Simulation summary

Q: What does DD-PBE0 on HSE06 geometries give for an oxygen interstitial defect (O_i) in beta-silicon nitride (charge state -1, total spin 1/2, point group approx. Cs) (remark: this charge is never the stable one)?
A: The integrated spin density summed over all N sites is 0.25 electrons, the integrated spin density summed over all O sites is 0.76 electrons and the integrated spin density summed over all Si sites is -0.01 electrons.